Relaxed structures from a DFT study of Be on Si's site at the C core of the basal 30° Shockley partial in SiC (P63mc)

They can include metastable forms and reference structures, such as a clean host or a free molecule. Learned potentials proposed many of the starting structures, and made any amorphous part.

The defect in the dipole's cell (BeC448Si447), relaxed in r2SCAN:
896
Lattice="19.1785 -20.1684 -0.681 18.2296 20.1684 0.7312 0 0 12.3107" pbc="T T T"
C 20.71 -0.312 0.021
Si 17.146 0.315 0.042
Si 20.815 -2.2 0.141
C 15.403 -0.335 0.1
Si 11.865 0.29 0.056
C 17.267 -17.957 0.184
Si 20.835 -17.333 0.189
C 20.885 -15.442 0.244
C 20.897 -5.354 0.246
Si 19.104 -4.728 0.234
C 19.053 -2.834 0.166
C 24.432 -2.801 0.192
Si 15.493 -2.213 0.202
Si 26.206 -2.144 0.206
C 15.551 -15.434 0.281
Si 19.114 -14.808 0.256
C 19.139 -12.913 0.289
C 24.501 -12.928 0.311
Si 15.585 -12.285 0.324
Si 20.926 -12.29 0.289
C 15.592 -10.403 0.326
C 20.931 -10.398 0.302
Si 17.369 -9.77 0.303
Si 22.714 -9.765 0.323
C 17.362 -7.879 0.287
C 22.706 -7.862 0.318
Si 15.582 -7.257 0.302
Si 20.918 -7.245 0.286
C 15.563 -5.375 0.277
Si 13.782 -4.751 0.317
Si 24.472 -4.701 0.282
C 13.745 -2.864 0.285
Si 10.252 -2.314 0.342
C 13.805 -12.902 0.364
C 10.257 -10.39 0.429
C 26.288 -10.406 0.381
Si 12.037 -9.771 0.377
Si 28.072 -9.775 0.446
C 12.033 -7.891 0.359
Si 10.253 -7.281 0.42
Si 26.285 -7.218 0.391
C 10.25 -5.413 0.425
C 26.28 -5.302 0.36
C 28.066 -7.857 0.473
Si 8.479 -4.782 0.498
Si 29.895 -4.704 0.538
C 8.486 -2.908 0.537
C 31.672 -5.351 0.591
C 29.937 -2.801 0.595
Si 4.999 -2.22 0.648
Si 8.671 0.253 0.59
C 3.218 -2.845 0.662
Si 31.753 -2.195 0.681
C 5.071 -0.327 0.745
C 31.877 -0.297 0.825
Si 3.324 0.312 0.772
Si 35.42 0.321 0.828
Si 30.145 0.347 0.898
C 3.422 2.202 0.867
Si 7.058 2.785 0.928
C 8.847 2.116 0.973
C 30.202 2.244 1.019
Si 33.741 2.847 0.954
C 7.09 4.684 0.989
Si 5.307 5.335 0.959
Si 7.115 7.854 1.035
Si 28.483 2.976 1.142
Si 10.704 5.285 1.108
Si 32.019 5.379 1.067
C 10.69 7.207 1.117
C 12.499 4.677 1.249
C 28.49 4.828 1.164
Si 26.709 5.425 1.244
C 26.708 7.299 1.235
Si 12.475 7.841 1.196
Si 28.487 7.909 1.174
C 12.464 9.749 1.211
Si 24.925 10.402 1.23
C 24.929 12.281 1.225
Si 12.472 12.917 1.243
C 25.001 2.253 1.325
Si 12.52 2.772 1.319
C 23.184 4.754 1.328
Si 16.072 5.343 1.323
Si 21.401 5.374 1.348
C 16.054 7.244 1.283
C 21.385 7.265 1.312
Si 17.825 7.873 1.305
Si 23.152 7.899 1.287
C 17.818 9.764 1.292
C 23.15 9.777 1.268
Si 14.247 10.383 1.258
Si 19.595 10.398 1.293
C 14.252 12.289 1.278
C 19.603 12.292 1.299
Si 17.826 12.913 1.306
Si 23.158 12.91 1.27
C 17.851 14.804 1.336
C 23.173 14.792 1.3
Si 16.081 15.435 1.333
Si 21.41 15.431 1.335
C 14.348 2.187 1.428
C 19.717 2.216 1.44
Si 17.922 2.837 1.436
Si 23.222 2.868 1.38
C 17.869 4.726 1.364
C 16.129 17.333 1.392
Si 17.922 17.963 1.411
C 23.348 -0.298 1.54
Si 19.809 0.322 1.547
Si 25.072 0.355 1.453
C 17.998 19.859 1.488
C 18.067 -0.323 1.587
Si 14.453 0.301 1.606
C 19.927 -17.96 1.713
Si 18.167 -17.328 1.733
C 16.397 -2.847 1.741
C 21.732 -2.823 1.702
Si 18.15 -2.208 1.694
Si 23.499 -2.185 1.697
C 12.667 -0.355 1.704
C 18.213 -15.439 1.789
Si 16.447 -14.803 1.82
Si 21.793 -14.816 1.793
C 21.817 -12.916 1.826
Si 18.252 -12.288 1.833
Si 23.607 -12.296 1.847
C 18.259 -10.401 1.84
Si 20.039 -9.768 1.838
C 14.695 -7.88 1.85
C 20.031 -7.872 1.826
Si 18.247 -7.251 1.819
C 18.227 -5.365 1.785
C 23.582 -5.336 1.822
Si 16.441 -4.736 1.798
Si 21.781 -4.719 1.78
C 27.206 -2.722 1.82
Si 12.83 -2.228 1.815
C 16.47 -12.912 1.853
Si 12.924 -12.271 1.914
C 12.927 -10.397 1.908
C 23.609 -10.397 1.867
Si 14.703 -9.768 1.868
Si 25.395 -9.765 1.911
C 25.388 -7.85 1.919
Si 12.914 -7.262 1.887
Si 23.597 -7.234 1.862
C 12.895 -5.379 1.872
Si 11.114 -4.754 1.947
Si 27.191 -4.661 1.904
Si 9.364 -9.771 1.977
C 9.363 -7.898 1.965
Si 7.589 -7.274 2.024
Si 28.966 -7.231 2.029
C 7.597 -5.401 2.047
C 28.975 -5.32 2.046
C 11.068 -2.833 1.956
Si 5.838 -4.748 2.105
Si 7.666 -2.256 2.116
Si 29.051 -2.165 2.135
Si 32.582 -4.727 2.153
C 5.875 -2.856 2.162
C 32.631 -2.826 2.219
Si 2.347 -2.209 2.212
C 7.824 -0.367 2.193
Si 34.432 -2.203 2.259
C 2.415 -0.314 2.288
Si 0.665 0.318 2.309
Si 6.026 0.288 2.273
C 29.274 -0.294 2.441
C 34.52 -0.307 2.357
Si 32.767 0.33 2.39
Si 27.638 0.551 2.356
C 6.122 2.175 2.435
Si 4.344 2.819 2.422
C 32.845 2.219 2.488
C 4.393 4.713 2.482
Si 9.786 2.722 2.603
Si 31.099 2.866 2.558
C 9.793 4.643 2.617
C 31.125 4.751 2.612
Si 8.005 5.304 2.551
C 8.008 7.22 2.58
Si 9.796 7.842 2.645
C 27.622 2.369 2.708
Si 29.372 5.423 2.693
C 29.376 7.296 2.705
C 9.787 9.753 2.675
Si 11.57 10.385 2.74
Si 25.853 2.924 2.83
C 25.829 4.792 2.803
Si 13.393 5.321 2.786
Si 24.052 5.4 2.85
C 13.376 7.228 2.755
C 24.044 7.283 2.824
Si 15.153 7.86 2.807
Si 20.491 7.885 2.848
Si 25.816 7.907 2.78
C 15.144 9.757 2.804
C 20.486 9.771 2.83
C 25.816 9.778 2.761
Si 16.924 10.391 2.827
Si 22.261 10.404 2.811
C 11.569 12.298 2.767
C 16.931 12.29 2.84
C 22.267 12.291 2.812
Si 15.152 12.911 2.827
Si 20.494 12.915 2.838
C 11.611 2.135 2.897
C 22.364 2.23 2.941
C 15.193 4.712 2.868
C 20.53 4.736 2.9
Si 18.743 5.36 2.893
C 18.723 7.255 2.852
C 15.177 14.807 2.857
C 20.516 14.801 2.868
Si 18.748 15.435 2.884
C 18.792 17.329 2.94
C 26.064 -0.247 3.013
C 17.043 2.206 2.984
Si 15.236 2.821 2.95
Si 20.578 2.849 2.962
C 15.407 -0.334 3.143
C 20.71 -0.312 3.108
Si 17.15 0.312 3.098
Si 22.452 0.337 3.06
C 19.054 -2.834 3.248
Si 20.815 -2.2 3.222
C 17.268 -17.957 3.263
Si 20.834 -17.333 3.264
C 20.885 -15.442 3.321
Si 19.114 -14.808 3.333
C 20.897 -5.353 3.326
Si 19.104 -4.728 3.313
C 13.744 -2.866 3.342
C 24.451 -2.789 3.268
Si 15.492 -2.218 3.266
Si 26.235 -2.126 3.286
Si 11.796 0.26 3.299
C 15.552 -15.434 3.359
C 13.806 -12.903 3.442
C 19.139 -12.913 3.366
C 24.498 -12.924 3.388
Si 15.586 -12.285 3.4
Si 20.926 -12.29 3.366
C 15.592 -10.403 3.401
C 20.931 -10.398 3.379
Si 17.369 -9.77 3.38
Si 22.714 -9.765 3.4
C 12.034 -7.891 3.437
C 17.362 -7.879 3.363
C 22.705 -7.863 3.396
Si 15.582 -7.258 3.379
Si 20.918 -7.245 3.364
C 15.564 -5.375 3.352
C 26.283 -5.301 3.435
Si 13.783 -4.753 3.39
Si 24.479 -4.694 3.358
C 10.257 -10.389 3.508
C 26.288 -10.405 3.459
Si 12.037 -9.771 3.454
Si 28.072 -9.774 3.524
Si 10.253 -7.283 3.489
Si 26.286 -7.218 3.467
C 10.248 -5.415 3.496
C 28.067 -7.858 3.55
Si 8.477 -4.787 3.586
Si 29.895 -4.708 3.619
C 8.474 -2.916 3.647
Si 10.23 -2.312 3.602
C 31.672 -5.352 3.669
C 3.218 -2.844 3.734
C 29.936 -2.806 3.683
Si 4.999 -2.22 3.717
Si 31.751 -2.192 3.765
C 5.078 -0.327 3.787
Si 3.327 0.312 3.828
Si 8.594 0.264 3.837
C 31.865 -0.295 3.921
Si 35.423 0.321 3.908
C 3.421 2.202 3.939
Si 30.122 0.356 3.978
Si 7.035 2.802 4.012
Si 33.743 2.848 4.032
Si 5.3 5.341 4.037
C 8.809 2.139 4.072
C 30.211 2.24 4.104
C 7.08 4.695 4.068
Si 32.021 5.379 4.144
Si 7.113 7.856 4.113
C 10.218 -0.505 4.164
Si 28.489 2.936 4.22
C 28.487 4.802 4.248
Si 10.701 5.293 4.187
C 10.69 7.21 4.194
C 12.505 4.69 4.323
Si 26.711 5.419 4.322
C 26.71 7.295 4.313
Si 12.474 7.846 4.277
Si 28.487 7.91 4.253
C 12.465 9.752 4.289
C 23.15 9.777 4.345
Si 14.248 10.385 4.336
Si 24.926 10.403 4.307
C 24.929 12.282 4.302
Si 12.473 12.917 4.321
Si 23.158 12.911 4.346
C 25.006 2.265 4.4
Si 12.539 2.799 4.419
C 17.866 4.725 4.44
C 23.185 4.755 4.405
Si 16.073 5.345 4.406
Si 21.402 5.375 4.425
C 16.053 7.244 4.36
C 21.385 7.266 4.39
Si 17.826 7.874 4.383
Si 23.152 7.899 4.364
C 17.818 9.765 4.37
Si 19.595 10.398 4.37
C 14.253 12.289 4.356
C 19.603 12.292 4.377
Si 17.827 12.913 4.384
C 17.852 14.804 4.414
C 23.173 14.793 4.373
Si 16.081 15.435 4.412
Si 21.41 15.432 4.41
Si 25.119 0.382 4.511
C 14.36 2.194 4.502
C 19.708 2.215 4.515
Si 17.912 2.835 4.513
Si 23.223 2.87 4.456
C 16.13 17.333 4.471
Si 17.922 17.962 4.49
C 23.382 -0.29 4.61
Si 19.798 0.321 4.625
C 18 19.858 4.569
C 18.046 -0.319 4.666
Si 14.536 0.302 4.672
C 19.931 -17.96 4.791
Si 18.168 -17.329 4.811
C 16.384 -2.84 4.82
C 21.74 -2.819 4.778
Si 18.143 -2.207 4.772
Si 23.509 -2.179 4.77
C 12.846 -0.362 4.763
C 18.214 -15.44 4.867
Si 16.448 -14.803 4.898
Si 21.789 -14.811 4.871
C 16.469 -12.911 4.931
C 21.815 -12.913 4.904
Si 18.252 -12.288 4.911
Si 23.606 -12.295 4.926
C 18.259 -10.401 4.918
C 23.609 -10.396 4.945
Si 14.707 -9.774 4.946
Si 20.038 -9.768 4.916
C 14.705 -7.892 4.927
C 20.029 -7.871 4.904
Si 18.245 -7.25 4.897
Si 23.598 -7.233 4.938
C 18.222 -5.363 4.863
C 23.584 -5.335 4.897
Si 16.435 -4.733 4.877
Si 21.784 -4.718 4.856
C 27.198 -2.732 4.903
Si 12.874 -2.253 4.889
Si 12.925 -12.271 4.991
C 12.928 -10.396 4.986
Si 25.395 -9.764 4.989
C 9.365 -7.889 5.043
C 25.388 -7.849 4.996
Si 12.93 -7.281 4.965
C 12.928 -5.415 4.95
Si 11.154 -4.832 5.022
Si 27.188 -4.668 4.982
C 11.167 -3.005 5.026
Si 9.365 -9.767 5.055
Si 7.588 -7.275 5.103
Si 28.966 -7.233 5.108
C 7.59 -5.404 5.127
C 28.973 -5.324 5.124
Si 5.828 -4.754 5.183
Si 32.583 -4.729 5.231
C 5.842 -2.869 5.241
Si 7.602 -2.249 5.198
Si 29.024 -2.167 5.208
C 32.634 -2.829 5.296
Si 2.354 -2.209 5.29
Si 34.434 -2.204 5.337
C 7.61 -0.358 5.29
C 2.435 -0.313 5.365
C 34.524 -0.307 5.434
Si 0.675 0.317 5.388
Si 5.926 0.304 5.362
C 29.169 -0.268 5.486
Si 32.777 0.331 5.461
C 6.089 2.189 5.511
Si 4.328 2.832 5.5
C 32.85 2.22 5.567
Si 31.106 2.87 5.633
C 4.384 4.721 5.559
Si 8.002 5.308 5.629
Si 9.795 2.742 5.673
C 9.794 4.654 5.692
C 31.127 4.753 5.689
C 8.007 7.221 5.658
Si 9.795 7.843 5.726
C 27.597 2.36 5.785
Si 29.374 5.423 5.765
C 13.375 7.23 5.833
C 29.377 7.296 5.781
C 9.787 9.753 5.753
C 25.817 9.78 5.838
Si 11.57 10.386 5.819
C 11.569 12.298 5.845
C 10.242 -0.509 5.903
Si 25.831 2.934 5.912
C 15.191 4.714 5.95
C 25.826 4.796 5.883
Si 13.393 5.326 5.877
Si 24.049 5.403 5.928
C 18.723 7.255 5.929
C 24.044 7.284 5.902
Si 15.153 7.861 5.888
Si 20.492 7.885 5.926
Si 25.817 7.908 5.857
C 15.144 9.758 5.882
C 20.486 9.771 5.908
Si 16.924 10.391 5.906
Si 22.261 10.404 5.888
C 16.931 12.29 5.918
C 22.268 12.292 5.889
Si 15.152 12.911 5.905
Si 20.495 12.915 5.916
C 15.178 14.806 5.935
C 20.517 14.802 5.946
Si 27.616 0.551 6.001
C 11.634 2.161 5.951
C 22.364 2.23 6.015
Si 15.232 2.825 6.043
Si 20.576 2.849 6.037
C 20.53 4.736 5.975
Si 18.743 5.36 5.972
Si 18.75 15.435 5.962
C 18.796 17.331 6.019
C 25.993 -0.278 6.102
Si 22.459 0.338 6.128
C 17.037 2.208 6.065
C 20.715 -0.311 6.177
Si 11.867 0.277 6.216
Si 17.144 0.315 6.196
C 17.268 -17.957 6.341
Si 20.834 -17.332 6.345
C 19.055 -2.833 6.321
C 24.44 -2.797 6.349
Si 20.818 -2.199 6.296
C 15.396 -0.325 6.254
C 15.552 -15.434 6.437
C 20.885 -15.442 6.4
Si 19.114 -14.808 6.411
C 19.139 -12.913 6.444
Si 20.926 -12.29 6.445
C 17.361 -7.878 6.442
Si 20.918 -7.244 6.441
C 15.561 -5.372 6.432
C 20.898 -5.353 6.401
Si 19.104 -4.727 6.39
Si 24.474 -4.701 6.437
C 13.74 -2.853 6.442
Si 15.49 -2.211 6.358
Si 26.219 -2.157 6.371
C 13.805 -12.903 6.519
C 24.499 -12.926 6.466
Si 15.586 -12.285 6.48
C 15.592 -10.402 6.481
C 20.931 -10.398 6.457
C 26.287 -10.404 6.536
Si 12.037 -9.77 6.533
Si 17.369 -9.769 6.458
Si 22.714 -9.764 6.478
C 12.033 -7.891 6.515
C 22.706 -7.861 6.473
Si 15.581 -7.256 6.457
Si 26.285 -7.22 6.546
C 26.281 -5.303 6.514
Si 13.78 -4.747 6.474
Si 10.25 -2.31 6.497
C 10.257 -10.39 6.585
Si 28.072 -9.775 6.603
C 28.067 -7.858 6.629
Si 10.253 -7.28 6.576
C 10.25 -5.411 6.581
C 31.671 -5.351 6.746
Si 8.479 -4.78 6.653
Si 29.894 -4.708 6.693
C 8.486 -2.904 6.691
C 29.935 -2.801 6.75
Si 8.659 0.251 6.741
C 3.218 -2.845 6.818
Si 4.999 -2.22 6.804
Si 31.753 -2.198 6.837
C 5.071 -0.327 6.9
Si 3.324 0.313 6.928
C 31.869 -0.298 6.981
Si 35.421 0.321 6.986
Si 30.147 0.358 7.046
C 3.421 2.203 7.022
C 8.812 2.118 7.113
Si 7.033 2.79 7.076
Si 33.743 2.848 7.111
C 7.083 4.687 7.143
Si 5.301 5.338 7.114
C 30.207 2.245 7.175
Si 32.021 5.379 7.223
Si 7.112 7.856 7.192
Si 28.493 2.97 7.301
C 28.487 4.819 7.321
Si 10.696 5.292 7.272
C 10.689 7.21 7.274
Si 28.487 7.909 7.33
C 12.497 4.693 7.406
Si 26.708 5.425 7.401
C 16.054 7.245 7.438
C 26.709 7.297 7.39
Si 12.475 7.846 7.36
Si 23.152 7.899 7.443
C 12.464 9.753 7.367
C 17.818 9.765 7.447
C 23.15 9.777 7.423
Si 14.248 10.385 7.415
Si 19.595 10.398 7.448
Si 24.925 10.402 7.385
C 14.252 12.29 7.434
C 24.929 12.282 7.38
Si 12.472 12.917 7.399
Si 23.158 12.91 7.426
C 24.996 2.258 7.481
Si 12.53 2.807 7.515
Si 23.214 2.871 7.536
C 17.868 4.726 7.517
C 23.183 4.755 7.483
Si 16.072 5.344 7.491
Si 21.4 5.375 7.503
C 21.385 7.266 7.467
Si 17.825 7.873 7.461
C 19.603 12.292 7.454
Si 17.827 12.913 7.462
C 17.851 14.804 7.491
C 23.173 14.792 7.456
Si 16.081 15.435 7.489
Si 21.41 15.431 7.491
C 16.13 17.333 7.549
Si 25.07 0.37 7.616
C 14.34 2.198 7.591
C 19.711 2.216 7.589
Si 17.915 2.837 7.592
Si 17.922 17.962 7.567
C 17.999 19.858 7.645
C 18.063 -0.321 7.738
C 23.354 -0.298 7.696
Si 19.805 0.323 7.699
Si 18.149 -2.207 7.848
Si 14.452 0.311 7.772
C 19.928 -17.959 7.87
Si 18.168 -17.328 7.889
C 18.214 -15.439 7.945
Si 21.793 -14.815 7.949
C 18.226 -5.364 7.94
Si 21.781 -4.719 7.935
C 16.395 -2.845 7.895
C 21.734 -2.822 7.857
Si 23.502 -2.186 7.853
C 12.661 -0.33 7.869
Si 16.448 -14.803 7.976
C 16.47 -12.912 8.009
C 21.817 -12.916 7.981
Si 18.252 -12.288 7.988
Si 23.607 -12.296 8.003
C 18.259 -10.401 7.995
C 23.609 -10.397 8.023
Si 14.702 -9.768 8.023
Si 20.039 -9.767 7.993
C 14.694 -7.879 8.005
C 20.03 -7.871 7.981
Si 12.913 -7.261 8.042
Si 18.247 -7.251 7.974
Si 23.598 -7.234 8.017
C 12.894 -5.376 8.028
C 23.583 -5.335 7.977
Si 16.44 -4.735 7.953
C 27.201 -2.731 7.981
Si 12.825 -2.217 7.979
Si 12.924 -12.272 8.069
C 12.927 -10.397 8.063
Si 9.364 -9.77 8.132
Si 25.395 -9.765 8.067
C 9.362 -7.897 8.12
C 25.388 -7.85 8.074
Si 11.114 -4.75 8.104
Si 27.189 -4.67 8.061
C 11.066 -2.825 8.112
Si 7.589 -7.272 8.179
Si 28.966 -7.232 8.186
C 7.598 -5.398 8.202
C 28.975 -5.32 8.202
Si 5.839 -4.747 8.26
Si 32.581 -4.727 8.309
C 5.876 -2.855 8.317
Si 7.667 -2.255 8.273
Si 29.037 -2.178 8.285
C 7.826 -0.366 8.349
C 32.628 -2.825 8.374
Si 2.348 -2.208 8.367
Si 34.431 -2.204 8.415
C 2.417 -0.314 8.444
Si 6.027 0.289 8.429
C 34.515 -0.307 8.512
Si 0.667 0.319 8.466
Si 32.762 0.331 8.546
C 29.228 -0.287 8.564
Si 27.61 0.549 8.647
C 6.119 2.176 8.592
C 32.844 2.22 8.645
Si 4.342 2.82 8.579
C 4.391 4.713 8.638
Si 9.733 2.721 8.734
Si 31.1 2.868 8.718
Si 8.001 5.307 8.709
C 8.005 7.221 8.735
C 9.782 4.641 8.768
C 31.125 4.752 8.767
Si 9.795 7.84 8.807
C 9.786 9.753 8.83
C 11.501 2.076 8.909
C 27.608 2.359 8.857
Si 29.372 5.421 8.85
C 13.378 7.23 8.906
C 29.376 7.294 8.859
Si 25.816 7.908 8.936
C 25.815 9.778 8.916
Si 11.57 10.384 8.898
C 11.569 12.298 8.923
Si 25.835 2.929 8.992
C 15.193 4.712 9.026
C 25.827 4.793 8.959
Si 13.386 5.311 8.975
Si 18.741 5.359 9.05
Si 24.049 5.402 9.006
C 18.722 7.255 9.007
C 24.043 7.283 8.98
Si 15.15 7.86 8.964
Si 20.49 7.885 9.004
C 15.144 9.758 8.96
C 20.486 9.771 8.986
Si 16.924 10.391 8.983
Si 22.26 10.404 8.966
C 16.931 12.291 8.996
C 22.267 12.291 8.967
Si 15.152 12.911 8.983
Si 20.494 12.915 8.994
C 15.176 14.807 9.013
C 20.516 14.801 9.024
Si 18.749 15.435 9.04
C 17.045 2.208 9.133
C 22.359 2.23 9.094
Si 15.22 2.817 9.148
Si 20.573 2.849 9.115
C 20.529 4.736 9.054
C 18.793 17.329 9.096
C 26.048 -0.255 9.178
Si 22.443 0.337 9.214
C 15.406 -0.334 9.296
C 20.704 -0.312 9.256
Si 17.146 0.317 9.252
C 17.268 -17.957 9.418
Si 20.836 -17.333 9.421
C 19.052 -2.834 9.401
C 24.447 -2.79 9.426
Si 15.49 -2.213 9.422
Si 20.813 -2.199 9.376
C 15.552 -15.434 9.514
C 20.886 -15.442 9.477
Si 19.114 -14.808 9.489
C 19.14 -12.913 9.522
C 24.498 -12.924 9.543
Si 20.926 -12.29 9.522
C 20.931 -10.398 9.535
Si 17.369 -9.77 9.535
C 17.362 -7.878 9.518
Si 15.582 -7.257 9.534
Si 20.918 -7.245 9.519
C 15.563 -5.374 9.506
C 20.897 -5.354 9.48
Si 13.782 -4.751 9.545
Si 19.103 -4.727 9.468
Si 24.477 -4.697 9.515
C 13.743 -2.864 9.496
Si 26.232 -2.14 9.452
Si 11.795 0.297 9.507
C 13.806 -12.902 9.597
Si 15.586 -12.285 9.555
C 15.592 -10.403 9.556
C 26.287 -10.406 9.615
Si 12.037 -9.77 9.609
Si 22.714 -9.765 9.556
C 12.033 -7.891 9.592
C 22.705 -7.863 9.551
Si 10.253 -7.282 9.643
Si 26.285 -7.22 9.624
C 26.281 -5.304 9.592
C 10.257 -10.389 9.662
Si 28.073 -9.775 9.68
C 28.067 -7.858 9.706
C 10.248 -5.414 9.65
Si 8.478 -4.785 9.742
C 31.67 -5.35 9.824
Si 29.892 -4.705 9.775
C 8.477 -2.913 9.803
C 29.929 -2.797 9.836
Si 10.233 -2.304 9.761
C 3.219 -2.844 9.889
Si 5.001 -2.22 9.873
Si 31.745 -2.192 9.919
C 5.08 -0.326 9.943
Si 3.329 0.312 9.985
Si 8.597 0.268 9.998
C 31.843 -0.293 10.069
Si 35.422 0.321 10.063
C 3.424 2.202 10.098
Si 30.098 0.365 10.152
C 8.807 2.139 10.23
Si 7.038 2.802 10.173
Si 33.742 2.848 10.188
C 7.08 4.694 10.224
Si 5.302 5.341 10.194
C 10.22 -0.499 10.336
C 30.2 2.245 10.256
Si 10.729 5.263 10.345
Si 32.021 5.379 10.3
C 10.687 7.203 10.347
Si 7.113 7.854 10.27
Si 28.476 2.937 10.392
C 28.483 4.802 10.399
Si 12.472 7.836 10.431
Si 28.486 7.911 10.407
C 12.464 9.748 10.445
C 12.497 4.67 10.46
Si 26.709 5.421 10.48
C 16.053 7.243 10.515
C 21.384 7.266 10.545
C 26.709 7.296 10.468
Si 17.824 7.873 10.538
Si 23.151 7.9 10.52
C 17.818 9.764 10.525
C 23.15 9.778 10.5
Si 14.246 10.383 10.492
Si 19.594 10.398 10.526
Si 24.925 10.403 10.462
C 14.252 12.289 10.512
C 19.603 12.292 10.532
C 24.929 12.283 10.457
Si 12.472 12.917 10.477
Si 17.826 12.913 10.54
Si 23.158 12.911 10.501
C 23.174 14.793 10.528
C 24.996 2.262 10.555
Si 23.217 2.87 10.612
C 17.867 4.724 10.596
C 23.182 4.755 10.56
Si 16.07 5.341 10.563
Si 21.4 5.375 10.58
C 17.851 14.804 10.57
Si 16.081 15.435 10.567
Si 21.41 15.432 10.566
C 16.13 17.333 10.626
Si 17.922 17.962 10.645
Si 25.095 0.373 10.682
C 14.396 2.179 10.675
C 19.71 2.215 10.67
Si 17.912 2.832 10.668
C 17.999 19.858 10.723
C 18.045 -0.321 10.819
C 23.36 -0.291 10.756
Si 14.54 0.328 10.832
Si 19.795 0.321 10.779
Be 12.688 2.844 10.776
C 19.931 -17.96 10.947
C 21.734 -2.821 10.932
Si 18.141 -2.206 10.926
Si 23.501 -2.178 10.927
C 12.858 -0.367 10.927
Si 18.168 -17.329 10.966
C 18.214 -15.44 11.022
Si 21.79 -14.812 11.027
C 18.223 -5.364 11.018
Si 16.435 -4.734 11.031
Si 21.782 -4.718 11.012
C 16.385 -2.842 10.973
Si 12.877 -2.25 11.047
Si 16.448 -14.803 11.054
C 16.469 -12.911 11.086
C 21.816 -12.914 11.059
Si 12.924 -12.27 11.146
Si 18.252 -12.288 11.066
Si 23.607 -12.296 11.081
C 12.928 -10.396 11.141
C 18.259 -10.401 11.073
C 23.609 -10.397 11.101
Si 14.707 -9.774 11.101
Si 20.038 -9.768 11.071
Si 25.395 -9.765 11.145
C 14.706 -7.893 11.083
C 20.029 -7.872 11.059
Si 12.93 -7.282 11.119
Si 18.245 -7.251 11.052
Si 23.598 -7.234 11.093
C 12.928 -5.417 11.104
C 23.582 -5.336 11.053
Si 27.188 -4.667 11.139
C 27.195 -2.735 11.059
Si 9.365 -9.767 11.21
C 9.365 -7.89 11.198
C 25.388 -7.85 11.152
Si 11.155 -4.832 11.177
C 11.17 -3.006 11.181
Si 7.588 -7.274 11.258
Si 28.966 -7.232 11.263
C 7.59 -5.404 11.282
C 28.973 -5.322 11.28
Si 5.829 -4.753 11.338
Si 32.582 -4.727 11.386
C 5.843 -2.869 11.397
C 32.632 -2.827 11.448
Si 2.355 -2.209 11.445
Si 7.604 -2.247 11.356
Si 29.019 -2.154 11.372
Si 34.432 -2.203 11.49
C 7.613 -0.356 11.45
C 2.435 -0.313 11.52
Si 0.674 0.317 11.542
Si 5.93 0.305 11.52
C 34.519 -0.307 11.584
Si 32.769 0.332 11.615
C 29.154 -0.261 11.653
C 6.097 2.189 11.673
C 32.845 2.221 11.72
Si 4.334 2.831 11.659
C 4.386 4.72 11.716
Si 9.852 2.728 11.831
Si 31.099 2.869 11.792
C 9.8 4.646 11.849
C 31.125 4.753 11.843
Si 8.014 5.301 11.784
C 8.008 7.218 11.813
C 27.589 2.372 11.934
Si 29.372 5.424 11.92
C 29.376 7.297 11.933
Si 9.797 7.837 11.876
C 9.787 9.751 11.908
C 25.821 4.799 12.038
Si 13.379 5.291 12.001
C 13.374 7.219 11.988
Si 15.148 7.855 12.041
Si 25.816 7.909 12.012
C 15.143 9.755 12.037
C 25.816 9.781 11.993
Si 11.57 10.384 11.973
Si 22.261 10.404 12.044
C 11.569 12.298 12.001
C 22.268 12.292 12.045
C 10.244 -0.52 12.066
C 11.638 2.135 12.108
Si 25.834 2.934 12.064
C 15.193 4.708 12.104
C 20.53 4.736 12.132
Si 18.742 5.359 12.126
Si 24.048 5.404 12.083
C 18.722 7.255 12.084
C 24.042 7.286 12.057
Si 20.491 7.885 12.081
C 20.486 9.771 12.064
Si 16.923 10.39 12.061
C 16.931 12.289 12.073
Si 15.152 12.91 12.06
Si 20.495 12.915 12.071
C 15.177 14.806 12.09
C 20.517 14.802 12.101
Si 18.75 15.435 12.117
C 25.949 -0.286 12.219
C 17.056 2.206 12.23
C 22.363 2.23 12.172
Si 15.239 2.809 12.177
Si 20.576 2.848 12.193
C 18.796 17.331 12.173
Si 22.453 0.336 12.283
Si 27.588 0.555 12.293
